Simulation summary

[vdW-DF2] SnTaTi, (001) film, thickness t ≈ 7 Å: electronic density of states near the Fermi level (within about 0.2 eV) = 0.893 states/eV per atom